amorphous In-Ga-Zn oxide (In:Ga:Zn = 1:3:6), H atom (of a hydroxyl; nearest O at 0.993 and 1.68 Å; its O has Zn at 1.96 Å (which has 4 O), In at 2.03 Å (4 O)) at interstitial H (charge +1; as a hydroxyl; nearest metals Zn at 2.5 Å, Ga at 2.7 Å, In at 2.8 Å, Zn at 3.0 Å and Zn at 3.1 Å) / HSE06 on r²SCAN geometries (remark: such values missed their lab check, which had only other elements; a learned potential made the glass) / ²H QCC (C_Q): 0.210 MHz / quadrupolar asymmetry parameter ηQ: 0.11
α-cristobalite SiO2(101) surface with 4.9 single silanol groups per nm², F atom (in HF, which has no bond to the surface; bonded to H; accepting 2 H bonds from O, donating an H bond to O) of reacted atomic F (turned into HF (with H from the slab, with no bond to the surface)), surface coverage 0.61 nm⁻² / r²SCAN ΔSCF on r²SCAN+rVV10 geometries (remark: not checked against measurements; other products may be lower; less sure, as electrons probably drifted into a level that the hole pulls down) / EB(F 1s) − EB(F 1s, F bonded to H in HF gas): -1.96 eV / core-hole screening part of the F 1s CLS relative to F bonded to H in an isolated HF molecule: -2.28 eV
amorphous InGaO_x (In/Ga = 3/1), O atom (bonded to 4 In; 3.56 Å from the defect) at an O vacancy holding one H (charge +1; as H on metal; the missing O was bonded to 3 In and 1 Ga; nearest metals In at 2.0 Å, In at 2.4 Å, Ga at 2.5 Å, In at 2.6 Å and In at 2.8 Å) / HSE06 on r²SCAN geometries (remark: such values missed their lab check; a learned potential made the glass; includes a lasting rearrangement of the glass; the sign means little, as η is near 1) / NQCC C_Q for ¹⁷O: 2.08 MHz
protonolysis reaction Pt(CH3)2(CO)2(g) + HCOOH(g) → Pt(HCOO)(CH3)(CO)2(g) + CH4(g) / transition-state theory with Eckart tunneling on PW6B95-D3(BJ)//ωB97X-D3(BJ) (remark: the same calculation in ωB97M-V missed its lab check on rates) / log10 of the bimolecular rate constant in cm³/(molecule·s) at 100 °C (high-pressure limit): -30.5 / log10 of the bimolecular rate constant in cm³/(molecule·s) at 200 °C (high-pressure limit): -27.2 / log10 of the bimolecular rate constant in cm³/(molecule·s) at 300 °C (high-pressure limit): -25.0 / log10 of the bimolecular rate constant in cm³/(molecule·s) at 400 °C (high-pressure limit): -23.4
4H-SiC(0001), with one OH on each top Si atom, reaction O-H* + WF6 → O-WF5* + HF (first ligand exchange), 0.98 nm² cell / HSE06-D3(BJ)//r²SCAN+rVV10 with a ωB97M-V cluster correction (remark: not checked against measurements; on the hexagonally stacked one of this polytype's two terraces; that state lies past the path's highest saddle) / adsorption energy of the reactant before it reacts (negative values mean binding): -0.23 eV
dissociation of adsorbed N2O into adsorbed N2 and O on CO-precovered Mo(110) (10.7 CO per nm²), periodic surface cell of 1.12 square nanometres / r²SCAN+rVV10//rev-vdW-DF2 (remark: the same calculation in rev-vdW-DF2 missed its lab check on clean surfaces' barriers; the layer rearranges into a higher form than its reference, and a lower one may exist; any barrier to entering the layer is left out) / saddle-point energy with respect to the gaseous reactant: -1.43 eV
F_O in low-density a-InGaZnO4 (5.24 g/cm³), in place of an O atom that was bonded to two Ga (1.86, 1.90 Å) and two Zn (2.03, 2.27 Å) / r2SCAN (remark: a learned potential made the glass; not checked against measurements; one site in one model; includes a lasting rearrangement of the glass) / Fermi level, counted upwards from the conduction band minimum, at which the ion takes two electrons and parts into a neutral O vacancy and a distant ion (charge +1): 0.68 eV
rutile stannic oxide, Ga_Sn–Ta_Sn pair, charge +1, spin 1/2, about Cs symmetry, nucleus: Sn with 6 O at 2.05 to 2.09 Å, 4.73 Å from the atom with the most spin, mean of 2 alike / DD-PBE0 on HSE06 geometries (remark: the isotropic part lacks core polarization) / Fermi contact term of the ¹¹⁹Sn hyperfine interaction: 19.3 MHz / axial component b of the tin-119 hyperfine tensor (A∥ = A_iso + 2b): -1.09 MHz
hydroxyl-terminated bixbyite In2O3(111) with 3.4 bridging OH groups per square nanometer, Ga atom (in CH4GaO; bonded to O and C, and to 2 O of the surface) of the adsorbed product of the step O-GaMe2* + H2O → O-GaMe(OH)* + CH4 (earlier: GaMe3 binds at O-H and loses Me as CH4), surface coverage 0.56 nm⁻² / PBEsol ΔSCF on r²SCAN+rVV10 geometries (remark: not checked against measurements; the product may have lower forms) / Ga 2p3/2 core-level shift (CLS) from gallium coordinated to 3 C in an isolated GaMe3 molecule: -1.60 eV
β-Si3N4(10-10) with 4.5 NH2 and 4.5 NH per nm², etch step (*N)3SiF + HCl(g) → (*N)2SiClF + *NH (HCl breaking the Si-N back bond), 1.32 nm² cell / transition-state theory on RPBE//r²SCAN+rVV10 (remark: r2SCAN+rVV10 missed its lab check on barriers; a higher saddle may lie on the way) / base-10 logarithm of the reaction rate in s⁻¹ per unoccupied site, starting from the gaseous reactant at 1 Torr and 250 °C: -11.5 / base-10 logarithm of the reaction rate in s⁻¹ per unoccupied site, starting from the gaseous reactant at 1 Torr and 600 °C: -6.0
zirconium orthosilicate (I41/amd, No. 141), P_Si–P_Si pair, charge +1, spin 1/2, about Cs symmetry, nucleus: O with 1 Si at 1.61 Å and 2 Zr at 2.18 to 2.21 Å, 2.18 Å from the atom with the most spin / PBEsol on HSE06 geometries (remark: this charge is never the stable one; the sign means little, as η is near 1) / ¹⁷O quadrupole coupling constant: 2.43 MHz
bare Si0.5Ge0.5(100) in the p(2×2) buckled-dimer reconstruction, C atom (in C2H5; bonded to 2 H and C, and to Si of the surface) of reacted ZnEt2 (split into C2H5Zn (on Ge) and C2H5 (on Si)), surface coverage 0.82 nm⁻² / r²SCAN ΔSCF on r²SCAN+rVV10 geometries (remark: not checked against measurements; one random arrangement of the alloy; other products may be lower) / C 1s CLS relative to C bonded to 2 H, C and Zn in gas-phase DEZ: -0.60 eV / initial-state part of the C 1s binding-energy shift relative to C bonded to 2 H, C and Zn in gaseous diethylzinc: 1.16 eV / final-state (screening) part of the C 1s shift (relative to C bonded to 2 H, C and Zn in gaseous ZnEt2): -1.76 eV